Calculated properties

compound & space group & theory & DOS at the Fermi level [per eV per atom] \\
\hline
cubic MgZrCoNi & F-43m, #216 & r²SCAN & 0.42 \\
Lu-123 (Ba2LuCu3O7) & - & r²SCAN & 0.19 \\
orthorhombic Sr2Ni3P3 & Immm, #71 & r²SCAN & 0.45 \\
orthorhombic Sc3Pd4Al4 & Immm, #71 & r²SCAN & 0.71 \\